Calculations on a Zn atom (bonded to 4 O at 1.97 to 2.03 Å) in In-Ga-Zn oxide (amorphous, 5:1:6 metal atomic ratio) (defect-free, quenched sample 6) with r2SCAN with semicore states (remark: such values missed their lab check; a learned potential made the glass) yield a ⁶⁷Zn C_Q of -8.8 MHz. With G0W0@ωB97X-D3(BJ)//ωB97X-D3(BJ), we obtain for gaseous Sb(NHMe)3 (name: tris(methylamido)antimony) an EB of occupied level 1 (numbered from the HOMO, degenerate levels grouped) of 8.3 eV. With HSE06, we obtain for the N interstitial in α-aluminium oxide (charge +3) an on-site force constant of N along the softest direction of 32.4 eV/Å², a N self-force constant in the principal direction of intermediate stiffness of 32.4 eV/Å² and an on-site force constant of N along the stiffest direction of 46.3 eV/Å². With PBEsol on r2SCAN+rVV10 geometries, we obtain for FE Hf0.5Zr0.5O2(111) (Pca2_1) between (111)-oriented platinum plates with no voltage across them (6 cation planes thick, ordered alloy, fcc Pt strained to fit the film, abrupt single-domain model, polarization counted from cubic fluorite, with 1/2 O added for each outermost cation at its top interface, polarized away from the top interface) (remark: not checked against measurements; an electrode reconstructed) an internal electric field along the film normal (positive along the polarization) of -4.6 MV/cm. With PBEsol on HSE06 geometries, we obtain for Co at the Hf position in hafnium zirconate [Pc, no. 7] (polar orthorhombic phase, Hf and Zr in alternate (001) planes, charge -3, spin 1, about C1 symmetry, nucleus: O with 1 Zr at 2.01 Å, 1 Hf at 2.04 Å and 1 Co at 2.07 Å, 2.07 Å from the atom with the most spin) an isotropic hyperfine interaction with the oxygen-17 nucleus of -12.3 MHz, a ¹⁷O dipolar hyperfine coupling T (A∥ = a_iso + 2T) of -2.09 MHz, an oxygen-17 quadrupole coupling constant (QCC) of -1.93 MHz and a Voronoi spin population of the atom of 0.024 electrons. Calculations on the etch step (*Si)SiCl3 + Br(g) → *Si• + SiBrCl3(g) (Br• breaking the last Si-Si back bond; once the site has reacted with 2 Cl2) on Si(100)-(2×1) surface with every surface dimer terminated by one Cl per atom (1.18 nm² cell) with RPBE//r2SCAN+rVV10 (remark: not checked against measurements; includes the strain of a crowded layer; its electronic state is in doubt) yield a desorption energy (E_des) of the gas-phase product of -0.19 eV. Calculations on an O atom (bonded to 2 Ga and 1 Zn; 3.52 Å from the defect) at interstitial H (charge -1; as H on metal; nearest metals Ga at 1.6 Å, Zn at 2.2 Å, Ga at 2.5 Å, Zn at 2.9 Å and Zn at 3.0 Å) in amorphous oxide of Ga and Zn in the atomic ratio 1:1 with HSE06 on r2SCAN geometries (remark: such values missed their lab check; a learned potential made the glass; usually not the lowest form at this charge; the sign means little, as η is near 1) yield an oxygen-17 quadrupolar coupling C_Q of 5.29 MHz. With transition-state theory on r2SCAN+rVV10, we obtain for a single Co adatom on a 1-ML pseudomorphic Pd overlayer on Cu(111) (remark: not checked against measurements; a lower site may have been missed; the adatom is metastable, as it's lower once it enters or rearranges the surface; the adatom is partly embedded, or the surface buckles under it; the added element's arrangement is assumed; the prefactor is assumed, and may be tenfold off) an exchange frequency per pathway with a surface atom at 25 °C of 4.2 s⁻¹, an exchange frequency per pathway with a surface atom at 100 °C of 950 s⁻¹, an exchange frequency per pathway with a surface atom at 250 °C of 460000 s⁻¹ and an exchange frequency per pathway with a surface atom at 400 °C of 1.4e+07 s⁻¹. Calculations on the reaction Si2H6* → SiH3SiH2* + H* on Ru(10-15) precovered with 2.4 Me-amd per nm² (1.69 nm² cell, Me-amd: N,N'-dimethylacetamidinate) with RPBE//rev-vdW-DF2 (remark: any barrier to entering the layer is left out) yield a saddle-point energy with respect to the gaseous reactant of -1.47 eV. With harmonic transition-state theory on rev-vdW-DF2, we obtain for the surface reaction CCHCH2CHCCHCH2CO_ads → CCHCH2CHCCHCHCO_ads + H_ads on single-crystal Pt(111) (remark: this method missed its lab check on barriers) a log10(kf/s⁻¹) at 200 °C of 5.4, a log10(kf/s⁻¹) at 300 °C of 6.8, a log10(kf/s⁻¹) at 400 °C of 7.7 and a log10 of the reverse reaction rate per site in s⁻¹ at unit coverages and 300 °C of 3.9. With RPBE//r2SCAN+rVV10, we obtain for the removal of one surface atom as H2O(g) on fluorinated MgO(111), with 13.1 bridging F per nm², after adsorbing 6.6 HF per nm² (0.92 nm² cell) (remark: not checked against measurements; a rebuilt layer, which a real surface needn't reach; an upper bound) a removal energy of the most easily removed site found, with surface species providing any ligands of 0.68 eV. With r2SCAN+rVV10, we obtain for a neighbouring pair of C_Se substitutions in the same Se sublayer of a free-standing 2H-WSe2 monolayer a preferred charge state when the Fermi level lies at the middle of the band gap of 0.00 e. Calculations on Ga on the As site complexed with S at the As position in zinc blende gallium(III) arsenide [F-43m, no. 216] (charge 0, spin 1/2, about C1 symmetry, nucleus: Ga with 3 As at 2.44 to 2.48 Å and 1 Ga at 2.52 Å, 2.52 Å from the atom with the most spin) with r2SCAN on HSE06 geometries (remark: sensitive to the k-mesh; the isotropic part lacks core polarization; in a test radical the isotropic part was over 25% off the all-electron value) yield a ⁶⁹Ga isotropic hyperfine coupling of 388 MHz and an anisotropic part (A∥ − a_iso)/2 of the ⁶⁹Ga hyperfine interaction of 61.4 MHz. With PBEsol, we obtain for the band of the C-C stretch of CH2 bonded to C and Si (mixed with the C-C stretch of CH3 bonded to C; one mode per cell) at the reacting site after the step O-H* + Si(nPr)(OMe)3 → O-Si(nPr)(OMe)2* + MeOH on alpha-cristobalite SiO2 (101) surface carrying 4.9 × 10¹⁴ single silanols/cm² (1.6 nm² cell) (remark: not checked against measurements; the product may have lower forms; rough, from few k-points) an IR intensity per cell summed over both in-plane directions of 12 km/mol. With r2SCAN+rVV10, we obtain for the reaction Sn-O + H2 → Sn-H + H-O of one molecule with one Sn-O bond in amorphous-phase SnO2 (at one 2.05 Å bond picked for a low transition state, with the attacked Sn bonded to 5 O, and the leaving O to 3 Sn at angles of 102° and 131° to the bond) (remark: this method missed its lab check on reaction energies; a learned potential made the glass; other bonds change too; the search is unsure in glasses with a metal; reducing the cations instead may be far more favourable; the attacked bond doesn't fully break) a ΔG_rxn (25 °C, each gas at 1 bar) of -0.11 eV, a ΔG_rxn (400 °C, each gas at 1 bar) of 0.37 eV and a ΔG_rxn (900 °C, each gas at 1 bar) of 1.02 eV. With HSE06, we obtain for an O vacancy (charge +1; the missing O was bonded to 2 Ga and 1 Zn; nearest metals Ga at 1.7 Å, Ga at 1.7 Å, Zn at 2.1 Å, Zn at 3.6 Å and Zn at 3.8 Å) in amorphous oxide of Ga and Zn in the atomic ratio 2:1 (remark: not checked against measurements; a learned potential made the glass) an energy with respect to the mean of the two adjacent charge states (positive means this state is never stable) of 2.31 eV. With r²SCAN, we obtain for a regular Hf atom (as a self-trapping site) near the interface of amorphous HfO2 on amorphous InGaZn4O7 (0.6 Å into the amorphous HfO2 from interface 1, at a site bonded to 5 O) (remark: one site in one model; shallow levels aren't counted) an only stable charge state within the gap of amorphous InGaZn4O7 of 0.00 e. Calculations on the intermediate in the aqueous cleavage of the Sn-N bond of SnF3-NHSn(OH)3 (a cluster model of the oxidised surface of a nitride of Sn) by H3PO4 (3 further explicit waters, etchant at 1 mol/L, a path on which the metal first binds the new group; at this point: with the bond whole and a new group other than water on the metal) with B3LYP-D4/C-PCM yield a length of the Sn–N bond to the leaving group of 2.175 Å. With RPBE on rescaled r2SCAN geometries, we obtain for the B interstitial in iridium dioxide [P42/mnm, no. 136] (most stable site, B next to 4 O, B taken from α-rhombohedral B) (remark: not checked against measurements) a dissolution energy neglecting zero-point vibrations of -0.14 eV. With ωB97X-D3(BJ), we obtain for the transition state of the gas-phase protolysis Ta(CH3)3Cl2 + HI → Ta(CH3)2Cl2I + CH4 (singlet path) an imaginary-mode wavenumber (magnitude) of 243 1/cm and a Hirshfeld charge of the first reactant fragment of 0.01 e. With HISS, we obtain for B at the C position complexed with Mg at the Si position in 4H-carborundum [P63mc, no. 186] (on the quasi-cubic site of C and the quasi-cubic site of Si, net spin 2 μB at charge +1 and 1 μB at charge 0, in a metastable form at charge 0) (remark: one charge is never the lowest (negative U); such values missed their lab check) a vertical optical emission energy, conduction band to defect, charge +1 before capture of 0.58 eV, an E_abs for electron photoemission to the conduction band from q = 0 (vertical) of 1.38 eV, a vertical emission energy for radiative capture of a hole by the defect in charge state 0 of 2.31 eV and a vertical valence-band-to-defect transition energy, initial charge +1 of 3.11 eV. With rev-vdW-DF2, we obtain for SiHI2 adsorbed on Si-terminated NiSi2(111) precovered with 15.6 Ni per nm² (1.15 nm² cell) a shortest I-Ni distance (adsorbate I, surface Ni) of 2.56 Å, a shortest Si-Ni distance (adsorbate Si, surface Ni) of 2.32 Å, a shortest H-Ni distance (adsorbate H, surface Ni) of 1.65 Å, a max. I-Si bond length (adsorbate) of 2.67 Å and an adsorbate Si–H bond length of 1.64 Å. With r2SCAN+rVV10 on rescaled rev-vdW-DF2 geometries, we obtain for sulfur replacing one cobalt atom in the outermost layer of the (110) surface of CoSi2 terminated by cobalt and silicon (S relaxes off the site) (remark: the same calculation in rev-vdW-DF2 missed its lab check on pure metals) an energy of substituting sulfur from gaseous H2S less H2 for cobalt, with the removed atom going to ferromagnetic solid cobalt of -0.31 eV and a solute segregation energy (zero at the corresponding site 3.8 Å deep, negative where this site is more stable) of -2.29 eV. Calculations on yttrium and tungsten co-doped Hf0.5Zr0.5O2, antipolar orthorhombic phase (Pbca), at 12.5% and 6.25% of cation sites, respectively (stress-free, one quasi-random Hf13Zr13Y4W2O64 cell) with r2SCAN+rVV10 yield an ECN(Y) of 6.8, a mean bond length of yttrium atoms of 2.266 Å, an ECN(Hf) of 6.7, a mean bond length of hafnium atoms of 2.135 Å, an ECN(Zr) of 6.7 and a mean bond length of zirconium atoms of 2.145 Å. Calculations on a single interstitial La atom in a-MoN (relaxed from the largest voids, mean over sites) with RPBE on r2SCAN geometries (remark: the same calculation in r2SCAN missed its lab check; a learned potential made the glass; some hops end in hardly any well; single hops understate the barrier to diffusion) yield a min Em (single hop) of 2.44 eV. Calculations on an O atom (bonded to 2 In and 1 Ga; 3.30 Å from the defect) at interstitial H (charge +1; as a hydroxyl; nearest metals Ga at 2.4 Å, In at 2.6 Å, Ga at 2.8 Å, Ga at 2.9 Å and In at 3.0 Å) in amorphous oxide of In and Ga in the atomic ratio 2:1 with r²SCAN (remark: such values missed their lab check; a learned potential made the glass) yield an oxygen-17 quadrupolar coupling C_Q of 4.25 MHz and a η (EFG) of 0.14. With TASK, we obtain for interstitial H near the interface of amorphous Y2O3 on amorphous SiO2 (1.3 Å into the amorphous SiO2 from interface 1, bonded to 1 O at charge +1, bonded to 1 Si at charge -1) (remark: one site in one model; a metastable level in HSE06; the same calculation in HSE06 missed its lab check) a (+1/0) charge transition level above the a-Y2O3 VBM of 5.03 eV. With rev-vdW-DF2, we obtain for oxygen-assisted abstraction NH3* + O* → NH2* + OH* on Ir(111) precovered with 9.7 O per nm² (1.03 nm² cell) (remark: this method missed its lab check on clean surfaces' barriers; the layer rearranges into a higher form than its reference, and a lower one may exist; the search may have missed a lower arrangement of the layer) an activation energy relative to the separately adsorbed reactants of 0.70 eV, an Ea of the reverse step, with the products adsorbed apart as the reference of 0.08 eV and a difference in gas-referenced transition-state energy between the covered and clean surfaces (covered − clean) of 0.95 eV. Calculations on the saddle-point configuration for an inward N hop at the Sc-terminated ScSi(010) surface (axes c < a < b, the most weakly bound atom of an adsorbed layer of 5.2 N atoms/nm² (3 per cell), with the others left on the surface, between its most stable site on the surface and that up to 2.15 Å deep) with rev-vdW-DF2 yield a N local-mode frequency, lower of two normal to the migration path, host frozen of 503 1/cm and a wavenumber ν̃ of the higher of two localised N modes across the path in a static lattice of 760 1/cm. Calculations on an O atom (bonded to 2 In and 2 Zn; 3.16 Å from the defect) at interstitial H (charge +1; as a hydroxyl; nearest metals Zn at 2.4 Å, Zn at 2.5 Å, Zn at 2.6 Å, Zn at 2.7 Å and In at 2.7 Å) in amorphous oxide of In and Zn in the atomic ratio 1:2 with r²SCAN (remark: not checked against measurements; a learned potential made the glass; without the cell's charged background, about 0.2 eV higher per unit of positive charge; with the core hole its sign may differ) yield an initial-state chemical shift of the O 1s binding energy from its mean in the defect-free film of -0.15 eV and an initial-state O 1s core-level shift (CLS) from the same atom's binding energy in the pristine structure of -0.09 eV. Calculations on Si-N scission by HF with HCl (aqueous, SiCN modeled as the cluster Si(CH3)2(NH2)-NHSiH3) (3 further explicit waters, etchant at 1 mol/L, its parts already together, associative path) with r2SCAN-D4/SMD//B3LYP-D4 (remark: this method missed its lab check; the vibrations don't confirm a saddle) yield a ΔG‡ for Si-N bond cleavage via TS3 measured from the separated reactants at 25 °C of -52.1 kJ/mol. Calculations on BAs (space group F-43m) doped with 5.7×10²⁰ cm⁻³ Mg occupying 1.56% of the B sublattice (periodic array of neutral dopants, at the undoped r2SCAN lattice, no spin-orbit coupling) with r²SCAN (remark: not checked against measurements) yield an unfolded-band spectral weight at kF of 63 %, a Mg contribution to the band at the Fermi level of 2.3 % and a fraction of the band on the replaced host atom prior to doping, at the Fermi surface of 0.7 %.